DFT results

At the r²SCAN level, tetragonal Zn$_{5}$Cu$_{4}$ (I4/mmm) (under 8 GPa) shows a lowest optical phonon at the zone centre (negative if imaginary) of 106.2 cm⁻¹.